Simulation summary

binary-encounter-Bethe (BEB) theory on G0W0 levels//ωB97X-D3(BJ) predicts that gaseous SiH(OH)2 (name: hydridodihydroxosilicon) (remark: not checked against measurements) has a total cross section for ionization by electron impact at 70 eV of 7.40 Å², a total cross section for ionization by electron impact at 100 eV of 7.33 Å², a total cross section for ionization by electron impact at 200 eV of 6.00 Å², a total cross section for ionization by electron impact at 500 eV of 3.61 Å² and a total cross section for ionization by electron impact at 1000 eV of 2.21 Å². ωB97X-D3(BJ) predicts that gaseous WF6(thf)⁺ (doublet, in loosely held pieces, cation of: hexafluoro(tetrahydrofuran)tungsten) has a smallest W–F separation of 1.812 angstrom and a W–O interatomic distance of 4.502 angstrom. r2SCAN+rVV10//rev-vdW-DF2 gives the bond-breaking step MoO₂Cl₂* → MoOCl₂* + oxygen adatom on molybdenum (321) with a preadsorbed CH₃ density of 7.2 nm⁻² (simulation cell of 1.11 nm² in the surface plane) (remark: the same calculation in rev-vdW-DF2 missed its lab check on clean surfaces' barriers; the saddle has no imaginary mode on a rigid slab; the layer rearranges into a higher form than its reference, and a lower one may exist; the search may have missed a lower arrangement of the layer) a TS energy vs. gas-phase reactant of -3.76 eV and a difference in gas-referenced transition-state energy between the covered and clean surfaces (covered − clean) of 2.81 eV. HISS predicts that an O vacancy with added NH near the interface of SiO2 on Si0.75Ge0.25(001) strained to Si (0.3 Å into the Si0.75Ge0.25 from interface 1) (remark: one site in one model; not checked against measurements) has a NH-radical binding energy (bound if >0), q = 0 before and after binding of 6.25 eV, a NH removal energy to a free NH radical with EF at the Si₀.₇₅Ge₀.₂₅ valence-band maximum of 6.25 eV, a binding energy of NH relative to the free radical (positive = bound), Fermi energy at the Si₀.₇₅Ge₀.₂₅ gap centre of 6.25 eV and a ΔEb (positive if bound) relative to a free NH radical for EF = E_CBM(Si₀.₇₅Ge₀.₂₅) of 6.25 eV.